Relaxed structures from a DFT study of one Pb atom on free-standing monolayer InSe with one Se vacancy in the upper face

They can include metastable forms and reference structures, such as a clean host or a free molecule. Learned potentials proposed many of the starting structures, and made any amorphous part.

A slab (In32PbSe31), relaxed in r2SCAN+rVV10:
64
Lattice="16.0297 0 0 -8.0149 13.8821 0 0 0 19" pbc="T T F"
Se 7.982 13.865 6.324
Se 1.968 3.452 6.406
Se 5.98 3.454 6.402
Se 9.984 3.453 6.402
Se 13.996 3.453 6.404
Se -0.033 6.928 6.397
Se 3.974 6.923 6.409
Se 7.982 6.922 6.402
Se 11.989 6.923 6.411
Se -2.032 10.392 6.397
Se 1.967 10.391 6.397
Se 5.977 10.396 6.405
Se 9.988 10.396 6.404
Se -4.042 13.863 6.406
Se -0.033 13.864 6.409
Se 3.976 13.863 6.406
In 1.943 1.123 7.665
In 5.973 1.14 7.677
In 9.99 1.14 7.677
In 14.022 1.123 7.661
In -0.033 4.617 7.676
In 3.973 4.605 7.677
In 7.982 4.61 7.68
In 11.992 4.604 7.677
In -2.033 8.082 7.68
In 1.968 8.082 7.68
In 5.981 8.083 7.677
In 9.982 8.085 7.676
In -4.033 11.547 7.675
In -0.033 11.547 7.68
In 3.968 11.547 7.674
In 7.983 11.584 7.66
In 1.815 1.049 10.466
In 5.969 1.145 10.463
In 9.992 1.145 10.462
In 14.143 1.056 10.462
In -0.033 4.617 10.459
In 3.975 4.599 10.463
In 7.982 4.61 10.469
In 11.988 4.599 10.462
In -2.034 8.082 10.467
In 1.969 8.081 10.468
In 5.987 8.083 10.462
In 9.976 8.085 10.462
In -4.034 11.547 10.458
In -0.033 11.548 10.468
In 3.968 11.548 10.456
In 7.985 11.722 10.46
Se 1.959 3.422 11.709
Se 14.004 3.424 11.711
Se 5.978 3.453 11.747
Se 9.986 3.452 11.747
Se -0.033 6.923 11.747
Se 3.975 6.922 11.739
Se 7.982 6.924 11.747
Se 11.988 6.923 11.737
Se -2.037 10.394 11.747
Se 1.972 10.395 11.746
Se 6 10.42 11.707
Se 9.966 10.419 11.71
Se -4.073 13.87 11.709
Se -0.034 13.866 11.739
Se 4.007 13.871 11.707
Pb 7.977 13.861 12.676

A slab (In32PbSe31), relaxed in r2SCAN+rVV10:
64
Lattice="16.0297 0 0 -8.0149 13.8821 0 0 0 19" pbc="T T F"
Pb 5.983 12.793 5.948
Se 4.063 0.006 7.356
Se 2.001 3.499 7.431
Se 10.036 10.366 7.382
Se 8.056 0.001 7.497
Se 6.039 3.476 7.454
Se 10.077 3.45 7.504
Se -0.01 6.92 7.501
Se 3.987 6.947 7.48
Se 8.033 6.939 7.475
Se 12.044 6.873 7.513
Se -2.007 10.41 7.468
Se 2.014 10.436 7.535
Se 5.904 10.4 7.474
Se 8.062 13.748 7.534
Se -1.945 3.377 7.599
Se 4.113 13.846 7.821
In 5.998 1.147 8.721
In 4.003 4.602 8.719
In 8.042 4.611 8.743
In 10.063 8.11 8.747
In -4.041 11.601 8.679
In 0.056 4.618 8.836
In 12.083 4.583 8.844
In 6.012 7.983 8.78
In -2.006 8.101 8.766
In 1.969 8.092 8.779
In -0.032 11.563 8.781
In 2.186 1.218 8.865
In 9.926 1.218 8.875
In 8.078 11.345 8.946
In 3.951 11.438 9.02
In 14.248 1.18 9.096
In 5.922 1.179 11.517
In 4.016 4.643 11.504
In 8.059 4.608 11.528
In -2.061 8.151 11.548
In 9.99 8.195 11.539
In -4.169 11.67 11.472
In 0.002 4.642 11.643
In 12.124 4.553 11.634
In 1.942 8.119 11.568
In 6.012 8.158 11.578
In -0.085 11.587 11.564
In 10.129 1.123 11.671
In 14.774 0.761 11.811
In 1.593 1.312 11.751
In 3.97 11.532 11.814
In 7.676 11.852 11.751
Se 3.829 0.099 12.728
Se 7.974 0.035 12.787
Se 6.026 3.493 12.778
Se 8.017 6.94 12.769
Se -0.071 7.003 12.844
Se 3.997 6.965 12.752
Se 11.984 6.955 12.798
Se -2.159 10.495 12.768
Se 9.857 10.548 12.758
Se 12.186 0.023 12.859
Se -1.918 3.331 12.855
Se 10.041 3.47 12.856
Se 2.077 3.667 12.938
Se 1.861 10.402 12.903
Se 5.916 10.293 13.052

A slab (In32PbSe31), relaxed in r2SCAN+rVV10:
64
Lattice="16.0297 0 0 -8.0149 13.8821 0 0 0 19" pbc="T T F"
Se -2.017 3.509 5.903
Se 1.944 3.511 5.897
Se -2.023 10.405 5.931
Se 7.987 0.002 6.026
Se 5.971 3.44 6.013
Se 9.989 3.439 6.01
Se 3.981 6.932 6.009
Se 7.975 6.888 6.008
Se 11.99 6.936 5.992
Se -0.029 6.975 5.989
Se 1.99 10.413 5.978
Se 9.911 10.397 6.032
Se 7.969 13.807 5.963
Se -4.068 13.88 5.952
Se 3.98 13.857 5.967
Se 6.026 10.396 6.052
In 1.922 1.195 7.213
In 14.01 1.187 7.209
In -0.035 4.641 7.232
In 3.932 4.595 7.239
In 12.022 4.6 7.235
In 9.975 8.074 7.249
In -4.051 11.546 7.162
In -0.028 11.546 7.243
In 5.934 1.113 7.253
In 10.03 1.122 7.285
In 7.983 4.58 7.29
In -2.04 8.116 7.252
In 1.981 8.112 7.268
In 5.988 8.076 7.287
In 3.999 11.558 7.263
In 7.967 11.589 7.458
In -4.034 11.516 9.931
In 5.947 1.13 10.049
In 1.38 1.242 9.973
In 14.394 1.226 9.997
In 3.922 4.558 10.024
In 12.03 4.567 10.023
In -0.041 4.714 10.038
In 9.978 7.938 10.028
In -2.053 8.134 10.043
In -0.015 11.559 10.029
In 4.022 11.551 10.047
In 10.13 1.108 10.074
In 7.983 4.539 10.078
In 5.983 8.026 10.064
In 1.997 8.129 10.055
Pb 7.94 11.916 10.479
Se 3.647 0.015 11.108
Se 12.286 0.02 11.242
Se 5.933 3.416 11.338
Se 10.03 3.425 11.334
Se -1.991 3.496 11.335
Se 1.906 3.478 11.33
Se 3.954 6.87 11.309
Se 12.02 6.882 11.312
Se -0.036 7.016 11.324
Se -5.898 10.263 11.328
Se 1.986 10.449 11.333
Se -2.05 10.466 11.315
Se -0.01 13.878 11.296
Se 7.981 6.855 11.36
Se 5.871 10.273 11.415
In -6.122 12.661 13.103

A slab (In32PbSe31), relaxed in r2SCAN+rVV10:
64
Lattice="16.0297 0 0 -8.0149 13.8821 0 0 0 19" pbc="T T F"
Se 5.88 10.219 5.671
Se 12.088 0.069 6.034
Se -5.87 10.354 6.032
Se 1.945 10.377 6.011
Se -7.987 13.854 5.975
Se 4.001 6.835 6.097
Se 0.015 6.909 6.132
Se 8.085 6.909 6.149
Se 8.034 0.022 6.165
Se -1.924 3.448 6.163
Se 2.013 3.408 6.196
Se 6.042 3.439 6.169
Se 10.068 3.457 6.155
Se -3.951 6.91 6.176
Se -2 10.414 6.166
Se -3.993 13.855 6.211
In 4.069 11.525 7.02
In 5.999 8.106 7.241
In 2.034 8.084 7.329
Pb 7.916 11.421 7.29
In 10.094 1.127 7.391
In 14.133 1.105 7.44
In 4.017 4.56 7.443
In 8.053 4.595 7.425
In 12.096 4.583 7.423
In -1.953 8.097 7.426
In 10.082 8.11 7.412
In 0.025 11.565 7.372
In 1.944 1.058 7.466
In 6.016 1.139 7.468
In 0.046 4.617 7.469
In -4.009 11.543 7.481
In 4.238 11.626 9.793
In 2.098 8.103 10.117
In 6.097 8.125 10.054
In 10.12 1.158 10.188
In 4.041 4.6 10.227
In 8.063 4.587 10.209
In 12.115 4.596 10.2
In -1.935 8.14 10.211
In 10.087 8.143 10.211
In 0.046 11.631 10.152
In 1.594 1.133 10.269
In 5.934 1.155 10.259
In 14.651 1.192 10.256
In 0.072 4.708 10.266
In -3.989 11.555 10.285
In 8.46 11.967 10.34
Se 2.236 10.531 11.244
Se 6.174 10.531 11.247
Se 4.311 13.859 11.255
Se 3.815 0.043 11.449
Se -3.937 6.93 11.445
Se 4.112 6.999 11.396
Se 8.041 6.953 11.401
Se 8.066 0.029 11.46
Se -1.919 3.507 11.52
Se 2.042 3.507 11.532
Se 6.052 3.472 11.522
Se 10.096 3.451 11.486
Se 0.108 7.056 11.494
Se -1.89 10.46 11.495
Se -5.849 10.321 11.687
In 4.223 11.594 13.329

A slab (In32PbSe31), relaxed in r2SCAN+rVV10:
64
Lattice="16.0297 0 0 -8.0149 13.8821 0 0 0 19" pbc="T T F"
Pb 8.013 11.427 5.628
Se -0.003 0.211 6.418
Se 8.012 6.888 6.826
Se -2.002 10.395 6.824
Se 1.997 10.395 6.824
Se -4.016 13.874 6.82
Se 4.009 13.873 6.814
Se 1.997 3.454 6.874
Se 6 3.459 6.892
Se 10.025 3.459 6.89
Se 14.027 3.455 6.87
Se -4.006 6.942 6.866
Se 4.001 6.941 6.866
Se -0.002 6.96 6.902
Se -0.003 13.88 6.953
Se 6.175 10.501 7.553
Se 9.848 10.502 7.555
In 1.906 1.055 8.097
In 14.115 1.056 8.092
In -0.004 4.617 8.143
In -0.002 11.522 8.149
In 5.96 1.148 8.168
In 10.067 1.148 8.165
In 3.973 4.611 8.153
In 8.013 4.584 8.167
In 12.052 4.611 8.151
In 6.031 7.93 8.213
In 9.994 7.93 8.213
In -2.017 8.112 8.164
In 2.013 8.112 8.163
In -3.867 11.646 8.193
In 3.863 11.648 8.191
In 8.014 11.848 9.634
In 1.495 1.03 10.929
In 14.529 1.034 10.923
In 3.964 4.594 10.942
In 12.063 4.595 10.94
In 0 4.664 10.926
In 5.877 1.132 10.959
In 10.152 1.132 10.957
In 8.014 4.564 10.967
In 6.038 7.971 10.991
In 9.991 7.97 10.991
In -2.027 8.135 10.959
In 2.026 8.136 10.959
In 0 11.538 10.95
In -3.98 11.609 10.962
In 3.979 11.61 10.961
Se 6.186 10.478 11.783
Se 9.845 10.475 11.787
Se 8.015 0.013 12.135
Se 3.736 0.043 12.158
Se 12.293 0.044 12.158
Se -1.958 3.41 12.151
Se 1.956 3.408 12.153
Se 5.978 3.442 12.224
Se 10.051 3.442 12.223
Se 0 6.985 12.2
Se 8.014 6.846 12.323
Se -3.981 6.912 12.253
Se 3.98 6.912 12.253
Se -2.013 10.435 12.273
Se 2.012 10.436 12.273
In 8.015 12.111 13.372

A slab (In32PbSe31), relaxed in r2SCAN+rVV10:
64
Lattice="16.0297 0 0 -8.0149 13.8821 0 0 0 19" pbc="T T F"
Se 5.845 10.253 6.486
Se 3.786 13.819 6.486
Se -1.985 3.578 6.633
Se -5.91 10.376 6.632
Se 9.995 3.473 6.748
Se -4 6.946 6.707
Se 8.005 6.921 6.748
Se 1.916 10.362 6.745
Se 7.822 13.772 6.673
Se 7.859 0.001 6.801
Se 3.93 6.807 6.801
Se -0.014 6.884 6.841
Se -2.061 10.43 6.841
Se 5.946 3.434 6.87
Se 3.828 0.042 7.018
Se 1.95 3.295 7.02
In 13.763 1.185 7.728
In 7.906 11.329 7.729
In 3.988 11.559 7.858
In 9.954 1.122 7.959
In 7.998 4.619 8.041
In 12.034 4.637 7.977
In 5.947 8.061 7.959
In 10.031 8.105 7.977
In -0.041 4.575 8.142
In -2.032 8.083 8.051
In 1.987 8.074 8.065
In -4.075 11.561 8.141
In -0.031 11.567 8.065
In 5.918 1.145 8.18
In 3.95 4.554 8.181
In 1.666 0.963 8.304
In 13.811 1.445 10.488
In 8.156 11.24 10.489
Pb 0.264 0.153 10.729
In 10.092 1.16 10.746
In 6.049 8.162 10.745
In 4.106 11.626 10.659
In 8.056 4.653 10.82
In 12.053 4.7 10.772
In -1.972 8.117 10.835
In 2.055 8.134 10.843
In 10.097 8.089 10.771
In 0.056 11.597 10.843
In 0.045 4.622 10.948
In -3.99 11.61 10.947
In 6.129 1.196 10.959
In 4.099 4.712 10.96
Se 12.139 0.035 11.972
Se 10.079 3.477 12.031
Se 8.05 6.992 12.031
Se 2.13 10.486 12.032
Se 6.1 10.497 11.972
Se 8.168 0.021 12.132
Se 13.988 3.508 12.117
Se -3.974 6.961 12.117
Se 0.039 6.998 12.126
Se 4.101 7.066 12.132
Se -1.936 10.418 12.126
Se 10.032 10.362 12.116
In 2.261 1.308 12.154
Se 6.1 3.522 12.206
Se 2.118 3.872 12.514
Se -3.604 13.781 12.511

A slab (In32PbSe31), relaxed in r2SCAN+rVV10:
64
Lattice="16.0297 0 0 -8.0149 13.8821 0 0 0 19" pbc="T T F"
Se 5.915 10.386 5.817
Se 3.936 13.814 5.817
Se 0.009 0.007 5.879
Se 13.997 3.435 5.907
Se 6.005 3.469 5.901
Se 10.009 3.455 5.927
Se -0.055 6.898 5.913
Se 3.957 6.927 5.896
Se 7.995 6.944 5.927
Se -2.07 10.388 5.912
Se 1.916 10.363 5.907
Se 9.971 10.407 5.908
Se -0.039 13.848 5.896
Se 3.901 0.032 5.969
Se 1.977 3.364 5.969
Se 11.966 6.911 5.966
In 5.966 1.135 7.129
In 10.011 1.109 7.144
In 13.968 1.072 7.143
In 3.964 4.601 7.129
In 5.964 8.118 7.144
In 3.942 11.532 7.144
In 7.91 11.563 7.143
In -0.017 4.571 7.164
In 8.004 4.623 7.171
In 12.028 4.582 7.217
In -2.044 8.076 7.193
In 1.943 8.057 7.183
In 9.981 8.128 7.217
In -0.067 11.539 7.183
In -4.066 11.584 7.164
In 1.899 1.098 7.453
In 14.169 0.688 9.926
In 6.066 1.134 9.898
In 10.058 1.119 9.93
In 4.014 4.689 9.898
In 5.997 8.153 9.931
In 3.886 11.5 9.948
In 7.68 11.928 9.927
In 12.096 4.52 10.007
In -0.058 4.581 9.954
In 8.122 4.69 9.961
In 1.931 8.039 9.972
In -2.052 8.071 9.976
In 9.961 8.217 10.008
In -4.078 11.543 9.954
In -0.089 11.537 9.972
Pb 1.601 0.925 10.497
Se 14.113 3.16 11.157
Se 6.034 3.485 11.181
Se 11.967 6.91 11.224
Se 4.009 6.966 11.22
Se 1.893 10.349 11.245
Se 5.917 10.426 11.246
Se 9.792 10.643 11.158
Se 3.971 13.796 11.246
Se 0.021 13.873 11.22
Se 10.036 3.424 11.254
Se 2.054 3.639 11.326
Se -0.075 6.877 11.261
Se 7.983 6.981 11.254
Se -2.098 10.381 11.26
Se -3.838 13.843 11.326
In 4.08 2.357 13.183

A slab (In32PbSe31), relaxed in r2SCAN+rVV10:
64
Lattice="16.0297 0 0 -8.0149 13.8821 0 0 0 19" pbc="T T F"
Se -1.993 3.519 6.714
Se 1.99 3.519 6.714
Se -3.991 6.951 6.736
Se 3.989 6.951 6.735
Se -5.965 10.398 6.715
Se 5.962 10.398 6.715
Se -3.973 13.848 6.714
Se 3.97 13.847 6.714
Se -0.002 13.862 6.734
Se 5.991 3.461 6.805
Se 10.034 3.46 6.805
Se 8.014 6.961 6.803
Se -0.002 6.916 6.853
Se -2.028 10.424 6.852
Se 2.024 10.425 6.853
In 6.03 1.117 8.04
In 9.997 1.116 8.039
In 8.013 4.628 8.043
In 3.981 4.665 8.041
In 12.045 4.665 8.04
In 5.966 8.1 8.04
In 10.062 8.1 8.04
In -0.002 4.574 8.104
In -2.018 8.091 8.084
In 2.015 8.09 8.082
In -4.055 11.594 8.103
In -0.002 11.583 8.082
In 4.052 11.595 8.104
Se -0.002 0.001 8.19
In 2.384 1.377 8.193
In 13.643 1.377 8.194
In 8.013 11.128 8.195
In 6.054 1.126 10.836
In 9.972 1.125 10.835
In 8.013 4.628 10.815
In 4 4.682 10.837
In 12.025 4.681 10.836
In 5.96 8.076 10.836
In 10.065 8.076 10.836
In -0.002 4.57 10.916
In -2.021 8.09 10.863
In 2.017 8.09 10.862
In -4.059 11.598 10.915
In -0.003 11.586 10.861
In 4.055 11.598 10.916
In 2.403 1.389 10.972
In 13.623 1.388 10.973
In 8.013 11.109 10.974
Pb -0.002 0.002 11.053
Se 6.005 3.469 12.067
Se 10.02 3.468 12.067
Se -0.002 6.939 12.107
Se 8.013 6.946 12.069
Se -2.008 10.414 12.108
Se 2.003 10.413 12.107
Se -4.007 6.943 12.168
Se 4.002 6.944 12.167
Se -0.002 13.879 12.167
Se -2.069 3.627 12.286
Se 2.064 3.628 12.286
Se -5.909 10.28 12.286
Se 5.904 10.28 12.286
Se -3.843 13.858 12.285
Se 3.838 13.858 12.286

A slab (In32PbSe31), relaxed in r2SCAN+rVV10:
64
Lattice="16.0297 0 0 -8.0149 13.8821 0 0 0 19" pbc="T T F"
Se -5.925 10.438 5.898
Se 2.028 10.427 5.934
Se -3.946 13.869 5.907
Se 8.049 0.026 5.996
Se -0.021 0.072 5.964
Se 12.084 0.095 6.032
Se 2.017 3.502 5.97
Se 6.019 3.507 6.013
Se 10.015 3.527 6.011
Se 0.029 6.947 5.98
Se -3.98 6.964 6.012
Se 4.044 6.959 6.028
Se 8.029 6.985 6.016
Se -1.939 10.415 5.991
Se 6.059 10.459 5.954
Se 14.027 3.462 6.054
In 2.058 1.151 7.212
In 6.009 1.167 7.238
In 2.019 8.128 7.245
In 10.049 8.174 7.241
In -3.957 11.587 7.235
In 4.03 11.614 7.164
In 8.11 11.614 7.212
In 10.043 1.202 7.251
In 0.017 4.636 7.266
In 3.994 4.631 7.288
In 8.012 4.673 7.293
In 12.037 4.653 7.29
In -1.96 8.106 7.27
In 6.032 8.18 7.256
In 0.055 11.586 7.255
In 14.088 1.183 7.459
In 3.996 11.614 9.933
In 1.901 0.801 10.001
In 5.978 1.176 10.026
In 9.927 1.268 10.031
In 2.024 8.111 10.03
In 10.022 8.203 10.027
In -3.891 11.556 10.041
In 0.076 11.589 10.046
In 8.422 12.065 9.972
In -0.002 4.619 10.05
In 3.932 4.552 10.077
In 7.977 4.694 10.081
In 11.996 4.685 10.067
In -1.952 8.084 10.058
In 6.041 8.161 10.052
Pb 14.385 1.047 10.484
Se 6.227 10.712 11.107
Se 1.911 3.23 11.246
Se 7.989 0.028 11.312
Se 5.988 3.479 11.337
Se 0.063 6.934 11.335
Se 4.03 6.947 11.299
Se -4.022 7.02 11.312
Se 8.029 7.031 11.34
Se -1.9 10.402 11.327
Se 2.095 10.42 11.316
Se -5.937 10.491 11.331
Se -3.97 13.854 11.337
Se 3.844 13.852 11.336
Se 9.984 3.538 11.363
Se -2.033 3.659 11.42
In 6.041 12.849 13.102
